| Compound | Case | Functional | Remark | Result |
|---|---|---|---|---|
| hexafluorobutadiene adsorbed on chlorinated rutile TiO2(110), with 2.6 terminal Cl and 2.6 bridging Cl per nm² | coverage 0.87 per nm², intact | rev-vdW-DF2//r2SCAN+rVV10 | not checked against measurements; depends on the slab's thickness | adsorption energy, defined as E(adsorbate/surface) − E(surface) − E(free adsorbate) -0.74 eV |
| AlH3(N(CH3)3) adsorbed on Ru(0001) precovered with 2.5 acac per nm² | 1.59 nm² cell, acac: acetylacetonate | r2SCAN+rVV10//rev-vdW-DF2 | the same calculation in rev-vdW-DF2 missed its lab check on clean surfaces | energy of adsorption (negative = exothermic) -3.68 eV |
| SiH3CH3 adsorbed on a silicon-terminated Mo3Si(110) slab precovered with 5.9 iodine atoms per nm² | 1.35 nm² cell | rev-vdW-DF2 | this method missed its lab check on clean surfaces | energy of adsorption (negative = exothermic) -0.22 eV |
| MeOH adsorbed on bare TiC(100) | coverage 0.82 per nm², intact | r2SCAN+rVV10 | this method missed its lab check | adsorption energy, defined as E(adsorbate/surface) − E(surface) − E(free adsorbate) -0.84 eV |
| SiH3Cl/RhSi(011) (MnP-type, b < a < c setting, Si-terminated) with 8.8 Cl/nm² preadsorbed | 1.58 nm² cell | RPBE//rev-vdW-DF2 | the same calculation in rev-vdW-DF2 missed its lab check on clean surfaces | energy of adsorption (negative = exothermic) 0.26 eV |
| GeH4 on the unhydroxylated clean wz-ZnO(10-10) surface | coverage 0.75 per nm², intact | rev-vdW-DF2//r2SCAN+rVV10 | not checked against measurements; at best metastable, as a reacted form is lower in r2SCAN+rVV10 | adsorption energy, defined as E(adsorbate/surface) − E(surface) − E(free adsorbate) -0.43 eV |
| MgCp2 adsorbed on bare GaN(10-10) | coverage 1.01 per nm², intact | RPBE-D3//r2SCAN+rVV10 | not checked against measurements; partly dissociated, with a bond stretched by over 18% | adsorption energy, defined as E(adsorbate/surface) − E(surface) − E(free adsorbate) -2.89 eV |
| O3(ads) on clean Ni(100) | coverage 1.04 per nm², intact | vdW-DF2 | the same calculation in r2SCAN+rVV10 missed its lab check; at best metastable, as a reacted form is lower in r2SCAN+rVV10 | adsorption energy, defined as E(adsorbate/surface) − E(surface) − E(free adsorbate) -3.80 eV |
| atomic F adsorbed on Rh(100) | - | r2SCAN+rVV10//rev-vdW-DF2 | the same calculation in rev-vdW-DF2 missed its lab check | energy of adsorption (negative = exothermic) -3.99 eV; formation energy relative to HF(g) and H2(g) -0.32 eV |
| AlH3(N(CH3)3) adsorbed on Mo(110) precovered with 14.3 Al per nm² | 1.12 nm² cell | optB88-vdW//rev-vdW-DF2 | the same calculation in rev-vdW-DF2 missed its lab check on clean surfaces | energy of adsorption (negative = exothermic) -1.64 eV |
| InMe3 adsorbed on TiN(111), with a full layer of F in the places of the next N | coverage 1.08 per nm², intact | rev-vdW-DF2 | not checked against measurements; an idealized termination | adsorption energy, defined as E(adsorbate/surface) − E(surface) − E(free adsorbate) -0.42 eV |
| BF3 on hydroxylated monoclinic HfO2(001) with 7.6 bridging OH per nm² | coverage 0.95 per nm², intact | rev-vdW-DF2//r2SCAN+rVV10 | not checked against measurements | adsorption energy, defined as E(adsorbate/surface) − E(surface) − E(free adsorbate) -1.59 eV |
| N2 adsorbed on Ir(100) | - | r2SCAN+rVV10//rev-vdW-DF2 | the same calculation in rev-vdW-DF2 missed its lab check | energy of adsorption (negative = exothermic) -0.82 eV; formation energy relative to NH3(g) and H2(g) 1.17 eV |
| SiH3Cl on CoSi(100) (Co/Si termination) precovered by N,N′-diisopropylacetamidinate at 1.3 per nm² | 1.56 nm² cell, iPr-amd: N,N'-diisopropylacetamidinate | RPBE//rev-vdW-DF2 | the same calculation in rev-vdW-DF2 missed its lab check on clean surfaces; it may split as it lands | energy of adsorption (negative = exothermic) -0.42 eV |
| atomic N adsorbed on β-Si3N4(0001) with 6.0 Cl and 6.0 NH per nm² | coverage 0.67 per nm² | RPBE-D3//r2SCAN+rVV10 | not checked against measurements; at best metastable, as a reacted form is lower in r2SCAN+rVV10; a bond of the surface opens | adsorption energy, defined as E(adsorbate/surface) − E(surface) − E(free adsorbate) -1.21 eV; adsorption energy with respect to 1/2 N2(g) 3.85 eV |
| ScCp3 adsorbed on Al/Sc-terminated Al3Sc(111) precovered with 2.5 CH3CH(CH2)CH3 per nm² | 2.03 nm² cell | r2SCAN+rVV10//rev-vdW-DF2 | the same calculation in rev-vdW-DF2 missed its lab check on clean surfaces | energy of adsorption (negative = exothermic) -1.51 eV; shift in adsorption energy vs. the clean surface (positive if weaker) -0.03 eV |
| CH3(ads) on Si-terminated t-MoSi2(112) (O precoverage = 12.1 nm⁻²) | 1.24 nm² cell | rev-vdW-DF2 | this method missed its lab check on clean surfaces; the surface itself rearranges; the layer rearranges into a higher form than its reference, and a lower one may exist; the layer has a lower arrangement that the search missed; may include a further rebuilding of the surface | energy of adsorption (negative = exothermic) -3.23 eV; shift in adsorption energy vs. the clean surface (positive if weaker) -0.39 eV |
| O3/α-Al2O3(0001), hydroxylated (terminal OH: 5.1 nm⁻², bridging OH: 5.1 nm⁻²) | coverage 0.73 per nm², intact | HSE06-D3//r2SCAN+rVV10 | not checked against measurements; a bond of the surface opens | adsorption energy, defined as E(adsorbate/surface) − E(surface) − E(free adsorbate) -0.01 eV |
| Al(CH3)3/RhAl(110) adsorption system (Al/Rh-terminated, 3.0 CH2CHCH2/nm² preadsorbed) | 1.01 nm² cell | rev-vdW-DF2 | this method missed its lab check on clean surfaces | energy of adsorption (negative = exothermic) -1.17 eV; shift in adsorption energy vs. the clean surface (positive if weaker) 0.30 eV |
| pyridine adsorbed on bare WC(0001), ending in W | coverage 1.14 per nm², intact | rev-vdW-DF2 | the same calculation in r2SCAN+rVV10 missed its lab check | adsorption energy, defined as E(adsorbate/surface) − E(surface) − E(free adsorbate) -2.83 eV |
| PtCl2(CO)2 adsorbed on Si-terminated PtSi(011) (axes b < a < c) precovered with 15.8 Si per nm² | 1.58 nm² cell | r2SCAN+rVV10//rev-vdW-DF2 | the same calculation in rev-vdW-DF2 missed its lab check on clean surfaces; the surface itself rearranges; an adsorbed state may be short-lived; the search may have missed a lower arrangement of the layer | energy of adsorption (negative = exothermic) -1.38 eV |
| AlEt3 adsorbed on Si0.5Ge0.5(100)-(2×1), with one Cl on each dimer atom | coverage 0.82 per nm², intact | r2SCAN+rVV10 | not checked against measurements; one random arrangement of the alloy; counts from the monomer, though the vapour can be largely dimers; at best metastable, as a reacted form is lower in r2SCAN+rVV10 | adsorption energy, defined as E(adsorbate/surface) − E(surface) − E(free adsorbate) -0.61 eV |
| Al(C2H5)2(hfac) adsorbed on Al/Cu-terminated η2-CuAl(001) (axes b < c < a) | hfac: hexafluoroacetylacetonate | optB88-vdW//rev-vdW-DF2 | the same calculation in rev-vdW-DF2 missed its lab check | energy of adsorption (negative = exothermic) -3.16 eV; formation energy relative to Al(s), CH4(g), H2O(g), HF(g) and H2(g) 7.03 eV |
| Al(Me-amd)(CH3)2/NiAl(100) (Al-terminated) | Me-amd: N,N'-dimethylacetamidinate | RPBE//rev-vdW-DF2 | the same calculation in rev-vdW-DF2 missed its lab check; some starts fell apart, so it may be short-lived | energy of adsorption (negative = exothermic) -1.04 eV; E_f (vs. Al(s), CH4(g), NH3(g), H2(g)) 4.60 eV |
| SF6 on Si(111) whose top Si atoms each carry one Cl | coverage 0.87 per nm², intact | rev-vdW-DF2//r2SCAN+rVV10 | not checked against measurements | adsorption energy, defined as E(adsorbate/surface) − E(surface) − E(free adsorbate) -0.14 eV |
| Br2/m-ZrO2(-111) (clean surface) | coverage 0.75 per nm², intact | r2SCAN+rVV10 | not checked against measurements; at best metastable, as a reacted form is lower in r2SCAN+rVV10 | adsorption energy, defined as E(adsorbate/surface) − E(surface) − E(free adsorbate) -0.87 eV |
| SiMe3(NMe2) adsorbed on bare GaSb(110) | coverage 0.63 per nm², intact | rev-vdW-DF2//r2SCAN+rVV10 | the same calculation in r2SCAN+rVV10 missed its lab check | adsorption energy, defined as E(adsorbate/surface) − E(surface) − E(free adsorbate) -0.77 eV |
| SiHCl3 adsorbed on Si-terminated CoSi2(111) precovered with 3.6 CO per nm² | 1.12 nm² cell | rev-vdW-DF2 | this method missed its lab check on clean surfaces | energy of adsorption (negative = exothermic) -0.46 eV; shift in adsorption energy vs. the clean surface (positive if weaker) -0.07 eV |
| AlH3(N(CH3)3) adsorbed on Al/Co-terminated CoAl(110) precovered with 6.6 Cl per nm² | 0.91 nm² cell | optB88-vdW//rev-vdW-DF2 | the same calculation in rev-vdW-DF2 missed its lab check on clean surfaces; the layer rearranges into a higher form than its reference, and a lower one may exist | energy of adsorption (negative = exothermic) -2.74 eV |
| Ti(N(CH3)2)2Cl2 adsorbed on Si-terminated C54-TiSi2(111) precovered with 8.8 Cl per nm² | 1.36 nm² cell | r2SCAN+rVV10//rev-vdW-DF2 | the same calculation in rev-vdW-DF2 missed its lab check on clean surfaces; the surface itself rearranges; the layer rearranges into a lower form than its reference; the search may have missed a lower arrangement of the layer; may include a further rebuilding of the surface | energy of adsorption (negative = exothermic) -0.61 eV |
| cyclo[CH2CH2CH2CH2CH2CH2CH2CH2] adsorbed on Al/Cu-terminated θ-CuAl2(101) | - | optB88-vdW//rev-vdW-DF2 | the same calculation in rev-vdW-DF2 missed its lab check | energy of adsorption (negative = exothermic) -0.63 eV; formation energy relative to CH4(g) and H2(g) 4.83 eV |
| HI adsorbed on an aluminum-terminated RuAl(100) slab precovered with 13.0 oxygen atoms per nm² | 1.07 nm² cell | r2SCAN+rVV10//rev-vdW-DF2 | the same calculation in rev-vdW-DF2 missed its lab check on clean surfaces; the surface itself rearranges; the layer rearranges into a lower form than its reference; the layer has a lower arrangement that the search missed; may include a further rebuilding of the surface | energy of adsorption (negative = exothermic) -0.41 eV; shift in adsorption energy vs. the clean surface (positive if weaker) -0.06 eV |